zinc blende boron nitride, native N interstitial, charge 0, D2 but nearly D2d symmetry, local vibrational mode: the 2nd highest of 2 by HSE06 at r²SCAN's lattice (remark: may lie within the host's longitudinal optical band) → harmonic frequency 1383 cm^-1
amorphous InGaZnO4 with 6.9 OH per nm², band of the O-H stretch of weakly hydrogen-bonded OH bonded to Ga (one mode per cell) at the reacting site before the step O-H* + O-SiH2(NHtBu)* → (O)2SiH2* + tBuNH2 (earlier: SiH2(NHtBu)2 binds at O-H and loses NHtBu as tBuNH2), 1.2 nm² cell by r²SCAN+rVV10 (remark: such values missed their lab check in r2SCAN+rVV10; one small patch, and a learned potential made the glass) → harmonic vibrational frequency 3817 cm^-1, harmonic frequency of the deuterated isotopologue (D replacing H) 2778 cm^-1